rev-vdW-DF2 predicts that Ga2Sb2Se3Te3 (space group P2/m) (sheared by +1.8% between the [010] and [100] axes) has a density of states within about 0.2 eV of the Fermi energy of 0.357 states/eV per atom, an elastic strain energy of 0.696 meV atom⁻¹ and a τ of 0.441 GPa.
PBEsol predicts that In6AlP5Sb2 (space group R3m) has a volume of 27.1 A^3/atom.
N12-SX gives AgBiTe2 (space group I-42d) an electron effective mass of 0.73 m0.
HSE06+D3 gives PtS2 (space group R-3m) (under 8 GPa) a volumetric change of -12.83 %.
rev-vdW-DF2 predicts that HfPtS6Zr (space group P3m1) has a hole effective mass (harmonic mean over directions) of 1.019 m0.
r2SCAN gives Mg2Pb5S5Se2 (space group Cm) (at the lattice parameters of Mg2Cd5S5Se2) a strong optical absorption onset E_onset at 10 μm⁻¹ of 2.225 eV, a reflectance R at λ = 589 nm of 36.57 %, an index of refraction n for 589 nm light of 4.022, an imaginary part of the refractive index at 589 nm of 0.374, an index of refraction n for 193 nm light of 1.369 and an imaginary part of the refractive index at 193 nm of 1.726.
MACE-MPA-0 (machine-learned potential) gives Cr2Ta5 (space group C2/m) (remark: without LO-TO splitting) an ω_max(Γ) of 240 1/cm.
r2SCAN gives GaMn3Se8V (space group R3m) (remark: doubtful: it includes the strain energy of another functional's geometry) a ΔH_f of -0.69 eV/atom.
r2SCAN predicts that Sc5Ni (space group C2/m) (at 4 GPa) has a volume of 20.6 A^3/atom.
r2SCAN predicts that B2BaO7Sc2 (space group Cmcm) has a ΔH_f of -3.24 eV/atom.
HISS predicts that Fe2Mn3Pt (space group P3m1) (remark: not the ground state) has a magnetic moment of 3.20 μB/atom.
HSE06 gives Ni8AgAu (space group P2/m) a theoretical VBM–CBM gap of 0.00 eV.
rSCAN predicts that Fe2TeSe6 (space group P42/mnm) (remark: doubtful: it includes the strain energy of another functional's geometry) has a ΔH_f of 0.00 eV/atom.
HSE06+D3(BJ) predicts that C13H9NSe (space group P212121) (at 4 GPa) (remark: doubtful: the cell isn't fully relaxed) has a theoretical smallest valence-to-conduction band gap at the same k-point of 2.954 eV.
PBEsol gives CdGeNSr2 (space group P2_1/m) an average distance from the Cd site to the atoms in its nearest-neighbour shell of 2.163 Å.
PET-OMat-S (machine-learned potential) predicts that Co3GePdSi3 (space group R3) has a lowest q = 0 optical phonon frequency ν_opt (minus sign if imaginary) of 117.4 1/cm.
HSE06 gives KO2Sm (space group R-3m) (+2.25% [11-20] uniaxial strain, lateral dimensions fixed) a magnetic moment of 1.25 μB/atom.
PBEsol gives Au2In3Ni6Pd (space group P3m1) a ΔH_f of -0.01 eV/atom.
r2SCAN predicts that Co6IrNi5 (space group Cmmm) (+1.5% [001] uniaxial strain) has a volume of 11.1 A^3/atom.
r2SCAN predicts that Al2As5Ga6Sb3 (space group R3m) has a ΔH_f of -0.34 eV/atom.
r2SCAN predicts that MgSe2Te4Zn5 (space group P3m1) (+1.5% [1-100] uniaxial strain) has a volume of 27.5 A^3/atom.
r2SCAN predicts that C4Ta3Zr (space group C2/m) (-0.8% [100] uniaxial strain) has a distance from zirconium to the furthest atom in its first coordination sphere of 2.303 Å and a mean transverse normal strain of 0.203 %.
HSE06@PBE predicts that Y4SiO8 (space group C2/m) has a theoretical smallest valence-to-conduction band gap at the same k-point of 5.283 eV.
PET-OMat-S (machine-learned potential) predicts that Cs2MgCdP2 (space group P-4m2) has a Hill-averaged shear modulus G_H of 15.07 GPa, an E_Hill of 36.80 GPa, an elastic modulus C11 of 56.17 GPa, an elastic modulus C12 of 8.32 GPa, an elastic modulus C13 of 11.33 GPa and an elastic modulus C33 of 30.30 GPa.